According to DFT (r2SCAN), Ti₃VAl₂C₂ (titanium vanadium aluminum carbide) (space group P3m1) has a n(C 2p) per atom summed over filled states of 3.3 and a centre of gravity of the occupied C 2p states with respect to the Fermi energy of -3.70 eV.

According to r²SCAN+U, NaU₃O₈ (sodium uranium oxide) (space group P-62m) has a n(U 6d) per atom summed over filled states of 1.5, an occupied U 6d band center relative to the valence band maximum of -4.06 eV, a n(U 5f) per atom summed over filled states of 2.5, an occupied U 5f band center relative to the valence band maximum of -1.73 eV, a n(O 2p) per atom summed over filled states of 4.6 and an occupied O 2p band center relative to the valence band maximum of -3.00 eV.

According to r²SCAN+rVV10, Na₂AgSb (sodium silver antimonide) (space group Cmcm) has a stiffness matrix element C11 of 55.7 GPa, a stiffness matrix element C12 of 7.5 GPa, a stiffness matrix element C13 of 6.6 GPa, a stiffness matrix element C22 of 56.7 GPa, a stiffness matrix element C23 of 27.6 GPa and a stiffness matrix element C33 of 62.6 GPa.

At the hybrid DFT (HSE06) level, CaCu4S3 (space group Cmcm) shows a calculated E_gap of 1.04 eV.

According to r²SCAN+U shifted to the HSE06 gap, NiSbO(PO₄)₂ (space group Pnma) has a calculated E_onset − E_g of 0.24 eV, a photon energy at which the direct absorption coefficient reaches 10 μm⁻¹ of 2.82 eV, a linear absorption coefficient (direct transitions, 589 nm) of 0.00 per μm and an ideal PCE at 0.5 μm absorber thickness (direct transitions only) of 12.2 %.

At the DFT (r2SCAN) level, HfIr3Ga2 (space group P4/mmm) shows a R at λ = 450 nm of 46 %, a R at λ = 550 nm of 49 %, a R at λ = 633 nm of 46 % and a R at λ = 650 nm of 45 %.

According to r²SCAN+rVV10, Sr5Ge2Te2 (space group Cmce) has a zz component of the Ge electric-field-gradient tensor in its principal axis system of 14.9 ×10²¹ V/m², an asymmetry parameter η of the Ge EFG tensor of 0.05, an abs(C_Q) for Ge of 70.7 MHz, a highest nuclear quadrupole resonance frequency of germanium of 11.8 MHz, a zz component of the Te electric-field-gradient tensor in its principal axis system of 3.35 ×10²¹ V/m² and an asymmetry parameter η of the Te EFG tensor of 0.89.

According to DFT (r2SCAN), ZrPt5As (space group P4/mmm) has a resistivity × MFP, worst axis of 36.1 ×10⁻¹⁶ Ω m².

At the r²SCAN with spin–orbit coupling level, YFe8Al4 (space group I4/mmm) shows a magneto-crystalline anisotropy energy density K_MCA of 0.043 MJ/m³, an E_MCA of 0.0061 meV per magnetic atom, an anisotropy field B_a of 0.089 T, a dimensionless magnetic hardness (κ) of 0.19, a theoretical maximum energy product of 80 kJ/m³ and a spin magnetisation of 1.21 T.

At the DFT (r2SCAN) level, CsOsNbO₆ (cesium osmium niobium oxide) (space group Imma) shows an osmium site moment of 0.84 μ_B.

According to r²SCAN+rVV10, C₁₄H₂₈Cu₂O₂₀ (space group P-1) has a stiffness matrix element C11 of 54.1 GPa, a stiffness matrix element C12 of 27.1 GPa, a stiffness matrix element C13 of 20.0 GPa, a stiffness matrix element C22 of 53.1 GPa, a stiffness matrix element C23 of 29.9 GPa and a stiffness matrix element C33 of 66.8 GPa.

At the DFT (r2SCAN) level, intermetallic Ca₂Pd₃InGa₄ (space group P-4m2) shows a R at λ = 450 nm of 56 %, a R at λ = 550 nm of 62 %, a R at λ = 633 nm of 75 % and a R at λ = 650 nm of 76 %.

According to DFT (r2SCAN), intermetallic SrIrIn (space group Pnma) has a resistivity × MFP, worst axis of 26.4 ×10⁻¹⁶ Ω m².

According to hybrid DFT (HSE06), Rb₂HgTeS (space group P2₁/m) has a calculated E_gap of 1.74 eV.

At the r²SCAN+rVV10 shifted to the HSE06 gap level, Sb₃SeBr₇ (space group P3m1) shows a static refractive index n(0) of 2.59, an electronic dielectric constant of 6.73, a real part of the complex refractive index at 589 nm of 2.88, a Δn (long-wavelength limit) of 0.107, a birefringence value (Δn) at λ = 589 nm of 0.154 and a photon energy at which the direct absorption coefficient reaches 1 μm⁻¹ of 2.64 eV.

At the DFT (r2SCAN) level, intermetallic Sc₃Zn₉Al₂ (space group Immm) shows a n(Sc 3d) per atom summed over filled states of 2.2, a centre of gravity of the occupied Sc 3d states with respect to the Fermi energy of -1.65 eV, a n(Zn 3d) per atom summed over filled states of 9.9, a centre of gravity of the occupied Zn 3d states with respect to the Fermi energy of -7.63 eV, a n(Al 3p) per atom summed over filled states of 3.4 and a centre of gravity of the occupied Al 3p states with respect to the Fermi energy of -3.44 eV.